palladium fluoride PdF5 (C2/c), neutral palladium vacancy, Pd-rich environment, 36 atoms per supercell by DFT (LDA) (remark: doubtful: it includes the strain energy of another functional's geometry) -> defect formation enthalpy ΔH_f 6.81 eV
Zr4BN2 (P21/m), neutral nitrogen self-interstitial, 28 atoms per supercell, pure elements as reference by SevenNet-0 (machine-learned potential) -> defect formation enthalpy ΔH_f -2.33 eV
strontium nickel copper arsenide Sr2NiCuAs2 (P-6m2), neutral arsenic vacancy (next to 3 Ni), 24 atoms per supercell, pure elements as reference by DFT-r2SCAN -> defect formation enthalpy ΔH_f 4.10 eV
Rh3CuAl2 (P4/mmm), neutral Al vacancy, 24-atom cell, from the pure elements by PET-MAD-S 1.6 (machine-learned potential) -> defect formation enthalpy ΔH_f 3.80 eV